Relaxed structures from a DFT study of the recoil ejection of OH from the surface of hydroxylated α-Al2O3(0001), with 15.3 bridging OH per nm²

They can include metastable forms, forms that only their symmetry keeps from distorting, and reference structures, such as a clean host or a free molecule. Many lattices were held, and may come from another functional. Learned potentials proposed many of the starting structures, and made any amorphous part.

A slab (49 Al, 21 H and 84 O atoms), relaxed in PBEsol with the first 35 atoms held:
154
Lattice="12.5758 0 0 -6.2879 10.891 0 0 0 21.5" pbc="T T F"
Al 0.001 0 2
Al 8.085 1.556 2
Al 3.594 3.112 2
Al -0.897 4.668 2
Al 7.187 6.224 2
Al 2.696 7.78 2
Al -1.796 9.335 2
O 11.002 0.59 2.137
O 1.299 1.069 2.137
O 3.871 1.453 2.137
O 6.511 2.146 2.137
O 9.383 2.625 2.137
O -0.621 3.009 2.137
O 2.019 3.702 2.137
O 4.892 4.181 2.137
O 7.464 4.565 2.137
O -2.472 5.258 2.137
O 0.401 5.737 2.137
O 2.972 6.121 2.137
O 5.612 6.814 2.137
O -4.091 7.293 2.137
O -1.519 7.677 2.137
O 1.121 8.369 2.137
O 3.994 8.848 2.137
O 6.565 9.233 2.137
O -3.37 9.925 2.137
O -0.498 10.404 2.137
O 2.074 10.789 2.137
Al 5.39 1.038 3.002
Al 0.899 2.594 3.002
Al 8.984 4.149 3.002
Al 4.492 5.705 3.002
Al 0.001 7.261 3.002
Al -4.491 8.817 3.002
Al 3.594 10.373 3.002
Al 2.695 0.519 3.294
Al 10.779 2.075 3.294
Al 6.288 3.631 3.294
Al 1.797 5.186 3.294
Al -2.695 6.743 3.294
Al 5.389 8.298 3.294
Al 0.898 9.855 3.294
O 4.272 0.067 4.29
O 6.786 0.557 4.288
O 9.598 0.934 4.288
O -0.22 1.623 4.291
O 2.295 2.113 4.288
O 5.107 2.49 4.288
O 7.865 3.179 4.29
O 10.379 3.669 4.288
O 0.615 4.046 4.288
O 3.373 4.735 4.291
O 5.888 5.224 4.288
O 8.7 5.601 4.288
O -1.118 6.291 4.29
O 1.396 6.78 4.288
O 4.208 7.157 4.288
O 6.966 7.846 4.29
O -3.095 8.336 4.288
O -0.283 8.713 4.288
O 2.475 9.402 4.291
O 4.989 9.892 4.288
O -4.774 10.269 4.288
Al 8.083 1.555 5.168
Al 3.592 3.111 5.168
Al -0.899 4.667 5.168
Al 7.185 6.222 5.168
Al 2.693 7.778 5.168
Al -1.798 9.334 5.168
Al 6.287 10.89 5.168
Al 5.383 1.039 5.625
Al 0.892 2.595 5.626
Al 8.977 4.15 5.625
Al 4.485 5.706 5.625
Al -0.006 7.262 5.625
Al -4.498 8.818 5.626
Al 3.587 10.374 5.626
O 8.355 0.123 6.482
O 11.182 0.479 6.488
O 1.109 0.964 6.486
O 3.864 1.679 6.483
O 6.69 2.035 6.488
O 9.193 2.52 6.486
O -0.628 3.235 6.483
O 2.199 3.591 6.488
O 4.702 4.076 6.486
O 7.457 4.79 6.482
O -2.292 5.147 6.488
O 0.21 5.632 6.486
O 2.965 6.346 6.482
O 5.792 6.702 6.488
O 8.295 7.187 6.486
O -1.526 7.902 6.482
O 1.301 8.258 6.488
O 3.803 8.743 6.486
O 6.558 9.458 6.482
O -3.19 9.814 6.488
O -0.688 10.299 6.486
Al 2.692 0.52 7.411
Al 10.776 2.076 7.411
Al 6.285 3.631 7.41
Al 1.793 5.187 7.41
Al -2.697 6.743 7.41
Al 5.387 8.298 7.411
Al 0.895 9.854 7.409
Al 12.547 0.024 7.756
Al 8.056 1.58 7.756
Al 3.565 3.137 7.756
Al -0.926 4.692 7.756
Al 7.159 6.247 7.756
Al 2.666 7.803 7.756
Al -1.824 9.359 7.756
O 6.923 0.443 8.647
O 9.603 1.085 8.598
O 2.432 2 8.648
O 5.112 2.641 8.598
O 10.517 3.556 8.648
O 0.621 4.197 8.598
O 6.026 5.111 8.647
O 8.706 5.752 8.598
O 1.534 6.667 8.647
O 4.214 7.308 8.598
O -2.957 8.223 8.647
O -0.277 8.864 8.598
O 5.127 9.778 8.648
O -4.769 10.421 8.598
O 4.072 0.002 8.66
H 4.839 0.632 8.666
O -0.42 1.558 8.66
H 0.347 2.187 8.667
O 7.664 3.114 8.659
H 8.432 3.743 8.667
O 3.173 4.671 8.659
H 3.94 5.301 8.666
O -1.318 6.226 8.659
H -0.551 6.856 8.666
O 6.766 7.781 8.659
H 7.533 8.411 8.666
O 2.275 9.338 8.659
H 3.042 9.966 8.666
H 7.353 0.121 9.461
H 9.788 1.351 9.513
H 2.863 1.677 9.461
H 5.297 2.908 9.512
H -1.629 3.233 9.462
H 0.807 4.462 9.513
H 6.455 4.788 9.461
H 8.891 6.018 9.513
H 1.964 6.344 9.461
H 4.398 7.574 9.512
H -2.528 7.901 9.461
H -0.092 9.13 9.512
H 5.558 9.456 9.461
H -4.585 10.687 9.513

A slab (49 Al, 21 H and 84 O atoms), relaxed in RPBE with the first 35 atoms held:
154
Lattice="12.5758 0 0 -6.2879 10.891 0 0 0 21.5" pbc="T T F"
Al 0.001 0 2
Al 8.085 1.556 2
Al 3.594 3.112 2
Al -0.897 4.668 2
Al 7.187 6.224 2
Al 2.696 7.78 2
Al -1.796 9.335 2
O 11.002 0.59 2.137
O 1.299 1.069 2.137
O 3.871 1.453 2.137
O 6.511 2.146 2.137
O 9.383 2.625 2.137
O -0.621 3.009 2.137
O 2.019 3.702 2.137
O 4.892 4.181 2.137
O 7.464 4.565 2.137
O -2.472 5.258 2.137
O 0.401 5.737 2.137
O 2.972 6.121 2.137
O 5.612 6.814 2.137
O -4.091 7.293 2.137
O -1.519 7.677 2.137
O 1.121 8.369 2.137
O 3.994 8.848 2.137
O 6.565 9.233 2.137
O -3.37 9.925 2.137
O -0.498 10.404 2.137
O 2.074 10.789 2.137
Al 5.39 1.038 3.002
Al 0.899 2.594 3.002
Al 8.984 4.149 3.002
Al 4.492 5.705 3.002
Al 0.001 7.261 3.002
Al -4.491 8.817 3.002
Al 3.594 10.373 3.002
Al 2.696 0.519 3.326
Al 10.78 2.075 3.326
Al 6.289 3.631 3.327
Al 1.797 5.187 3.326
Al -2.694 6.743 3.326
Al 5.39 8.298 3.326
Al 0.899 9.854 3.326
O 4.272 0.062 4.328
O 6.793 0.556 4.326
O 9.598 0.937 4.326
O -0.219 1.619 4.328
O 2.302 2.112 4.326
O 5.107 2.492 4.326
O 7.865 3.175 4.328
O 10.386 3.669 4.326
O 0.616 4.048 4.326
O 3.373 4.73 4.328
O 5.894 5.224 4.326
O 8.7 5.605 4.326
O -1.118 6.287 4.328
O 1.403 6.78 4.326
O 4.208 7.16 4.326
O 6.966 7.842 4.328
O -3.088 8.336 4.326
O -0.283 8.716 4.326
O 2.475 9.398 4.328
O 4.996 9.892 4.325
O -4.774 10.272 4.326
Al 8.087 1.555 5.228
Al 3.595 3.11 5.229
Al -0.896 4.666 5.229
Al 7.188 6.222 5.228
Al 2.697 7.778 5.229
Al -1.795 9.333 5.229
Al -6.286 10.889 5.228
Al 5.388 1.036 5.679
Al 0.897 2.593 5.679
Al 8.982 4.15 5.679
Al 4.489 5.705 5.679
Al -0.002 7.261 5.68
Al -4.493 8.816 5.679
Al 3.591 10.373 5.679
O 8.36 0.114 6.564
O 11.181 0.481 6.569
O 1.118 0.967 6.567
O 3.869 1.67 6.564
O 6.689 2.037 6.569
O 9.203 2.523 6.567
O -0.622 3.226 6.564
O 2.198 3.592 6.57
O 4.711 4.078 6.567
O 7.462 4.782 6.564
O -2.293 5.149 6.57
O 0.22 5.634 6.567
O 2.971 6.338 6.564
O 5.791 6.704 6.569
O 8.305 7.19 6.567
O -1.521 7.894 6.564
O 1.3 8.26 6.57
O 3.813 8.746 6.567
O 6.564 9.449 6.563
O -3.191 9.816 6.569
O -0.678 10.301 6.567
Al 2.698 0.516 7.523
Al 10.782 2.072 7.522
Al 6.291 3.628 7.523
Al 1.799 5.184 7.524
Al -2.691 6.74 7.524
Al 5.393 8.295 7.523
Al 0.902 9.851 7.524
Al 12.554 0.02 7.848
Al 8.062 1.575 7.849
Al 3.571 3.131 7.849
Al -0.92 4.687 7.85
Al 7.165 6.243 7.849
Al 2.674 7.799 7.849
Al -1.818 9.355 7.849
O 9.603 1.081 8.724
O 5.111 2.637 8.725
O 0.62 4.193 8.725
O 8.705 5.749 8.725
O 4.213 7.304 8.724
O -0.278 8.86 8.725
O -4.77 10.416 8.724
O 6.928 0.446 8.769
H 4.836 0.606 8.822
O -0.415 1.539 8.793
O 2.436 2.003 8.769
H 0.344 2.161 8.822
O 7.67 3.095 8.794
O -2.055 3.559 8.769
H 8.429 3.717 8.822
O 3.179 4.651 8.794
O 6.029 5.114 8.769
H 3.938 5.273 8.822
O -1.313 6.207 8.793
O 1.538 6.671 8.769
H -0.554 6.829 8.822
O 6.772 7.763 8.793
O -2.953 8.227 8.769
H 7.531 8.385 8.822
O 2.281 9.318 8.794
O 5.132 9.782 8.768
H 3.039 9.941 8.822
O -2.211 10.875 8.793
H 7.347 0.163 9.597
H 9.751 1.371 9.634
H 2.856 1.718 9.596
H 5.26 2.927 9.635
H -1.635 3.274 9.596
H 0.768 4.483 9.635
H 6.449 4.83 9.597
H 8.853 6.038 9.635
H 1.958 6.386 9.596
H 4.362 7.595 9.635
H -2.534 7.943 9.597
H -0.13 9.15 9.635
H 5.552 9.498 9.595
H -4.622 10.707 9.634
